When C17H15ClO3S (P-1, triclinic) is calculated with r2SCAN+rVV10, the mean Bader charge on carbon atoms is 0.03 e, the mean Bader charge on hydrogen atoms is 0.06 e, the mean Bader charge on oxygen atoms is -1.30 e, the mean Bader charge on sulfur atoms is 2.70 e and the mean Bader charge on chlorine atoms is -0.27 e.

We ran r2SCAN+U on Sc2AlMoO6 (R3) and found that its mean Bader charge on scandium atoms is 2.09 e, its mean Bader charge on aluminum atoms is 2.59 e, its mean Bader charge on molybdenum atoms is 1.93 e and its mean Bader charge on oxygen atoms is -1.45 e.